Simulation summary

Crystal & Symmetry & Case & Method & Result \\
\hline
Ni$_{2}$SiP (001) & No. 61 & - & the study of adsorption in HSE06 (starting from r²SCAN's structures) & adsorption energy of Cl by HSE06 -1.19 eV; adsorption energy of OH by HSE06 -1.16 eV; adsorption energy of Cl less that of OH by HSE06 -0.03 eV \\
nickel cobalt telluride Ni$_{3}$CoTe$_{8}$ & No. 12 & (20$\bar{1}$) facet & the study of adsorption in HSE06 (starting from r²SCAN's structures) & adsorption energy of Cl by HSE06 0.31 eV \\